First-principles data

Crystal  System  Method  Remark  Result
non-crystalline Si3N4 with 4.3 surface NH2 and 4.3 surface NH per square nanometer  HfCl4 adsorbed on a full inhibitor layer of CF3COOH (bound by CF3COOH + NH2* → C2O2F3* + NH3; 3.4 per nm²), less one molecule per cell,, 1.16 nm² cell  transition-state theory on HSE06-D3(BJ)//r2SCAN+rVV10  not checked against measurements; one patch of a glass that a learned potential made; the slab has a lower form; with estimated vibrations  Arrhenius activation energy of molecular desorption at 250 °C 1.09 eV; lg(k_des/s⁻¹), molecular desorption, T = 150 °C 5.3; lg(k_des/s⁻¹), molecular desorption, T = 250 °C 7.8; lg(k_des/s⁻¹), molecular desorption, T = 350 °C 9.5
fcc Rh(111) / ~10 Å melt-quenched TaN / fcc Rh(111) junction  the lowest in energy of 3 small samples, listed from the bottom up, close-packed rows parallel, the two leads twinned  r²SCAN  this method missed its lab check; a learned potential made the glass; the film is partly ordered; it has moments that may be an artifact  unrelaxed work of separation at the weakest rigid cut 3.50 J/m2; relaxed work of separation at the weakest rigid cut 3.39 J/m2; unrelaxed separation work between the underlying Rh and the TaN 5.62 J/m2; W_sep (rigid), TaN to upper Rh 6.32 J/m2
amorphous 2:3:1 indium-gallium-zinc oxide  O atom (bonded to 2 In, 1 Ga and 1 Zn at 1.95 to 2.26 Å), defect-free, quenched sample 2  r2SCAN with semicore states  such values missed their lab check; a learned potential made the glass  C_Q (e²qQ/h) of ¹⁷O 2.52 MHz
H-transfer step from adsorbed NH2N to the Ir(111) surface, NH2N* → NHN* + H*  -  RPBE//rev-vdW-DF2  -  activation barrier relative to the adsorbed reactant 0.95 eV